DFT results

We ran r²SCAN on WNi in P4/mmm, no. 123 and found that its ρ is 15.40 g/cm³, its E<sub>coh</sub> is 6.19 eV/atom and its N(E<sub>F</sub>) is 0.821 per eV per atom.

When Cu<sub>3</sub>SF in P-1, no. 2 is calculated with r2SCAN+rVV10, the formation energy from the elements is -0.62 eV/atom.

We ran r²SCAN on a (3 1 0) slab of Mn<sub>2</sub>Al<sub>3</sub> in P4<sub>1</sub>32, no. 213 and found that its WF is 4.21 eV.

When Ta<sub>2</sub>VMnFe<sub>2</sub>Sb<sub>3</sub> in P3m1, no. 156 (double counting: fixed, bands: r2scan, kelvin: 600) is calculated with r2SCAN+DMFT at 600 K with a fixed double counting, the spectral weight on magnetic ions normalised to the total at the poorer edge of the DMFT energy gap, assigned 0 if there is no gap or a broad band sets it is 0.00 %.

We ran r²SCAN on a (2 1 1) slab of Zn<sub>2</sub>SnGeP<sub>4</sub> in I-4, no. 82 and found that its E<sub>surf</sub> is 0.91 J/m2.

When a (0 1 0) slab of KBaFe<sub>3</sub>CoAs<sub>4</sub> in Ccc2, no. 37 is calculated with r²SCAN, the E<sub>surf</sub> is 0.64 J/m2.

We ran r2SCAN+U+rVV10 on MgSn<sub>2</sub>O<sub>5</sub> in Cc, no. 9 (spin polarization neglected) and found that its ρ is 6.01 g/cm³.

We ran r2SCAN+U on Na2Ni3Cl8 in R-3m (remark: the magnetic order is undecided) and found that its magnetic moment is 0.00 μ_B/atom.

We ran r²SCAN on BaB4O7 in Pmn21 and found that its rigidity modulus is 128.8 GPa and its tensile modulus is 308 GPa.

We ran r²SCAN on Y<sub>3</sub>ScSi<sub>3</sub> in Cmcm, no. 63 (remark: the magnetic order is undecided) and found that its magnetic moment is 0.00 μ_B/atom.

We ran r2SCAN+rVV10 on VWN3 in R-3 and found that its magnetic moment is 0.00 μ_B/atom.

We ran r²SCAN on VNiB in P-62m and found that its average volume per atom is 9.4 Å³/atom.

When LiScO<sub>2</sub> in Pnma, no. 62 is calculated with r²SCAN, the compression modulus is 123 GPa.

When YCu<sub>2</sub>O<sub>4</sub> in C2/c, no. 15 is calculated with r2SCAN+U, the stabilisation energy of spiral magnetic order with respect to the lowest-energy collinear order is 0.0 meV per magnetic atom, the fraction of the spin-twist energy cost canceled by competing exchange interactions is 30 %, the departure from collinearity between the closest mutually rotated neighbouring moments in the spiral is 0.00 deg and the twist rate of the spin spiral is 0 ° per nm.

We ran r²SCAN on TiMn2Rh in Cmcm and found that its magnetic moment is 0.00 μ_B/atom.

When ScGe<sub>2</sub> in Cmcm, no. 63 is calculated with r²SCAN, the magnetic moment is 0.00 μ_B/atom.

We ran r²SCAN on CaScCF in P4/nmm, no. 129 and found that its magnetic moment is 0.00 μ_B/atom.

We ran r2SCAN+rVV10 on BiOS in P2<sub>1</sub>/m, no. 11 (spin polarization neglected) and found that its average volume per atom is 19.6 Å³/atom.

When La3CuO5 in P21/m is calculated with r²SCAN, the ρ is 6.13 g/cm³ and the formation energy ΔE<sub>cp</sub> relative to the most competing phases is 37 meV per atom.

When Mn<sub>4</sub>Te<sub>5</sub> in I4/m, no. 87 is calculated with r²SCAN, the maximum on-site magnetic moment is 4.33 μB, the J<sub>s</sub> is 0.89 T, the abs(P(E<sub>F</sub>)) is 100 % and the E(lowest non-FM order) − E(FM) is 20.6 meV per magnetic atom.

When Hf<sub>5</sub>Nb<sub>3</sub> in Im-3m, no. 229 is calculated with r²SCAN, the average volume per atom is 20.8 Å³/atom.

When ZnBe<sub>4</sub>Te<sub>5</sub> in I-4, no. 82 is calculated with r2SCAN+rVV10, the formation energy from the elements is -0.47 eV/atom.

When AlZr3N5 in C2/m is calculated with r2SCAN+rVV10, the average volume per atom is 12.7 Å³/atom.

We ran r²SCAN on K2AlSiB6 in R3m and found that its ρ is 2.35 g/cm³, its formation energy ΔE<sub>cp</sub> relative to the most competing phases is 177 meV per atom and its E<sub>coh</sub> is 4.65 eV/atom.

We ran r2SCAN+rVV10 on GeSeS<sub>3</sub> in C2/c, no. 15 and found that its calculated band gap is 1.70 eV.

When Zr<sub>3</sub>O in P6<sub>3</sub>/mmc, no. 194 is calculated with r²SCAN, the magnetic moment is 0.00 μ_B/atom.

We ran r²SCAN on Cu<sub>2</sub>BeO<sub>4</sub> in Pnma, no. 62 and found that its magnetic moment is 0.00 μ_B/atom.

When PaOs<sub>3</sub>B in Pm-3m, no. 221 is calculated with r²SCAN, the formation energy from the elements is -0.41 eV/atom.

When TiTaO<sub>4</sub> in P-1, no. 2 is calculated with r2SCAN+U, the formation energy from the elements is -3.24 eV/atom.

When CuTi2S4 in Pm is calculated with r²SCAN (remark: the magnetic order is undecided), the magnetic moment is 0.14 μ_B/atom.

When YMn2Co in Cmcm is calculated with r²SCAN, the average volume per atom is 17.4 Å³/atom.

We ran r2SCAN+DMFT at 600 K with a fixed double counting on Ti3CrRu8GaGe3 in Pm-3m (double counting: fixed, bands: r2scan, kelvin: 600) and found that its spectral weight on magnetic ions normalised to the total at the poorer edge of the DMFT energy gap, assigned 0 if there is no gap or a broad band sets it is 0.00 %.